According to rev-vdW-DF2, CH2CHCH(CH2)O_ads on iridium (100) has a shortest bond from adsorbate C to surface Ir of 2.11 Å, a shortest bond from adsorbate O to surface Ir of 2.09 Å, a longest C-C bond length within the adsorbate of 1.52 Å and a C-O bond length within the adsorbate of 1.47 Å.